DFT results

Calculations on gaseous CrO2F (name: fluorodioxochromium) with ωB97M-V//ωB97X-D3(BJ) yield a Cr 3d contribution to the orbital from which the electron is removed in vertical ionisation of 65 %, an O 2p contribution to the orbital from which the electron is removed in vertical ionisation of 20 %, a Cr 4s contribution to the orbital from which the electron is removed in vertical ionisation of 7 %, a vacated-MO fraction outside the free atoms' occupied AO shells (vertical ionization) of 4 % and a √⟨r²⟩ of the orbital emptied upon vertical ionization of 1.1 Å.
Calculations on gaseous Cr(CO)6 (name: hexacarbonylchromium) with ωB97M-V//ωB97X-D3(BJ) yield a Cr 3d contribution to the orbital from which the electron is removed in vertical ionisation of 68 %, an O 2p contribution to the orbital from which the electron is removed in vertical ionisation of 19 %, a C 2p contribution to the orbital from which the electron is removed in vertical ionisation of 11 % and a √⟨r²⟩ of the orbital emptied upon vertical ionization of 1.7 Å.
With ωB97M-V//ωB97X-D3(BJ), we obtain for gaseous CrOF2 (name: difluorooxochromium) a Cr 3d contribution to the orbital from which the electron is removed in vertical ionisation of 73 %, a F 2p contribution to the orbital from which the electron is removed in vertical ionisation of 9 %, a Cr 4s contribution to the orbital from which the electron is removed in vertical ionisation of 7 %, an O 2p contribution to the orbital from which the electron is removed in vertical ionisation of 7 %, a vacated-MO fraction outside the free atoms' occupied AO shells (vertical ionization) of 5 % and a √⟨r²⟩ of the orbital emptied upon vertical ionization of 1.1 Å.
With ωB97M-V//ωB97X-D3(BJ), we obtain for gaseous CrF2 (name: chromium difluoride) a Cr 3d contribution to the orbital from which the electron is removed in vertical ionisation of 57 %, a Cr 4s contribution to the orbital from which the electron is removed in vertical ionisation of 24 %, a F 2p contribution to the orbital from which the electron is removed in vertical ionisation of 12 %, a vacated-MO fraction outside the free atoms' occupied AO shells (vertical ionization) of 6 % and a √⟨r²⟩ of the orbital emptied upon vertical ionization of 1.2 Å.
Calculations on gaseous Cr(PF3)3 (name: tris(trifluorophosphine)chromium) with ωB97M-V//ωB97X-D3(BJ) (remark: a ground state's spin is unsure) yield a Cr 3d contribution to the orbital from which the electron is removed in vertical ionisation of 58 %, a P 3p contribution to the orbital from which the electron is removed in vertical ionisation of 24 %, a F 2p contribution to the orbital from which the electron is removed in vertical ionisation of 9 %, a vacated-MO fraction outside the free atoms' occupied AO shells (vertical ionization) of 7 % and a √⟨r²⟩ of the orbital emptied upon vertical ionization of 1.8 Å.
Calculations on gaseous Cr(PF3)2 (name: bis(trifluorophosphine)chromium) with ωB97M-V//ωB97X-D3(BJ) yield a Cr 3d contribution to the orbital from which the electron is removed in vertical ionisation of 35 %, a P 3p contribution to the orbital from which the electron is removed in vertical ionisation of 30 %, a Cr 4s contribution to the orbital from which the electron is removed in vertical ionisation of 13 %, a F 2p contribution to the orbital from which the electron is removed in vertical ionisation of 10 %, a vacated-MO fraction outside the free atoms' occupied AO shells (vertical ionization) of 10 % and a √⟨r²⟩ of the orbital emptied upon vertical ionization of 1.9 Å.
With ωB97M-V//ωB97X-D3(BJ), we obtain for gaseous CrOF3 (name: trifluorooxochromium) a Cr 3d contribution to the orbital from which the electron is removed in vertical ionisation of 60 %, a F 2p contribution to the orbital from which the electron is removed in vertical ionisation of 28 %, an O 2p contribution to the orbital from which the electron is removed in vertical ionisation of 6 %, a vacated-MO fraction outside the free atoms' occupied AO shells (vertical ionization) of 7 % and a √⟨r²⟩ of the orbital emptied upon vertical ionization of 1.1 Å.